Computed values

| Crystal | Method | Remark | Result |
|---|---|---|---|
| F-43m LiZnP(110) on F-43m InP(100), fit 2 | r2SCAN+rVV10 | - | work of separation 0.752 J/m²; shortest distance across 2.51 Å; interface dipole -0.520 eV |
| film of R-3m RbLuS2 (0001) on F-43m ZnS (111)A | r2SCAN+rVV10 | - | work of separation 0.291 J/m²; shortest distance across 3.25 Å; interface dipole -1.39 eV |
| P41212 SiO2(101) on Cmc21 Si2N2O(010) | r2SCAN+rVV10 | - | work of separation 2.95 J/m²; shortest distance across 1.58 Å; interface dipole 2.48 eV |
| F-43m AlSb(110) on Pna21 LiB3O5(100), fit 2 | r2SCAN+rVV10 | - | work of separation 0.531 J/m²; shortest distance across 1.79 Å; interface dipole 0.594 eV |
| R-3c InF3(10-14) on Ia-3 Dy2O3(110) | r2SCAN+rVV10 | - | work of separation 2.63 J/m²; shortest distance across 2.09 Å; interface dipole 2.86 eV |
| film of Fm-3m CoSi2 (110) on F-43m CdTe (110) | r2SCAN+rVV10 | this method failed a lab check: work of separation | work of separation 1.13 J/m² |
| film of Fm-3m Au (111) on P-62m Pt2Ge (10-10), fit 2 | r2SCAN+rVV10 | - | work of separation 2.46 J/m²; shortest distance across 2.56 Å; contact potential 0.215 eV |
| film of P-3m1 CaMg2Sb2 (0001) on Fd-3m Si (100) | r2SCAN+rVV10 | - | work of separation 1.19 J/m²; shortest distance across 2.63 Å; interface dipole -1.60 eV |
| film of Fm-3m Cu (111) on Pm-3m Mg3NF3 (100) | r2SCAN+rVV10 | this method failed a lab check: work of separation | work of separation 1.11 J/m² |
| film of F-43m InAs (110) on Pca21 HfO2 (110) | r2SCAN+rVV10 | - | work of separation 0.738 J/m²; shortest distance across 2.06 Å; interface dipole 1.06 eV |
| Aea2 Si2CN4(100) on I4/mmm CaO2(001) | r2SCAN+rVV10 | - | work of separation 1.21 J/m²; shortest distance across 1.76 Å; interface dipole 2.22 eV |
| film of I41/amd TiO2 (112) on F-43m GaAs (110) | r2SCAN+rVV10 | - | work of separation 0.479 J/m²; shortest distance across 1.86 Å; interface dipole 0.147 eV |
| P213 FeSi(110) on Pnma Bi2S3(100) | r2SCAN+rVV10 | - | work of separation 1.52 J/m²; shortest distance across 2.08 Å; interface dipole 0.534 eV |
| film of Cmcm TiSi2 (001) on I41/amd ThCl4 (101) | r2SCAN+rVV10 | this method failed a lab check: work of separation | work of separation 0.615 J/m² |
| bilayer SnS2 | r2SCAN+rVV10 | this method failed a lab check: work of separation | work of separation 0.243 J/m² |
| film of Fd-3m ZrMo2 (100) on Fd-3m Bi2Ir2O7 (100) | r2SCAN+rVV10 | - | work of separation 5.35 J/m²; shortest distance across 1.99 Å; contact potential -1.03 eV |
| film of Fm-3m Ag (110) on P6/mmm Li3N (10-10) | r2SCAN+rVV10 | this method failed a lab check: work of separation | work of separation 1.08 J/m² |
| P-62m Pd2Ge(10-10) on Pnma Cr3C(001) | r2SCAN+rVV10 | - | work of separation 4.19 J/m²; shortest distance across 2.41 Å; contact potential 0.239 eV |
| Cmcm Pd3S(111) on F-43m CdS(100) | r2SCAN+rVV10 | this method failed a lab check: work of separation | work of separation 1.65 J/m² |
| film of Pa-3 PdAs2 (100) on P4mm BaTiO3 (210) | r2SCAN+rVV10 | this method failed a lab check: work of separation | work of separation 0.995 J/m² |
| film of P63/mmc NbSe2 (0001) on R-3 MgTiO3 (0001) | r2SCAN+rVV10 | this method failed a lab check: work of separation | work of separation 0.468 J/m² |
| film of Fm-3m Pd (111) on R-3 NaBiO3 (0001) | r2SCAN+rVV10 | this method failed a lab check: work of separation | work of separation 1.33 J/m² |
| film of R-3m Ba2NF (10-14) on Fm-3m Ar (100) | r2SCAN+rVV10 | - | work of separation 0.129 J/m²; shortest distance across 3.45 Å; interface dipole 0.364 eV |
| Fm-3m Ag(110) on Cmcm BaPdS2(110) | r2SCAN+rVV10 | this method failed a lab check: work of separation | work of separation 0.719 J/m² |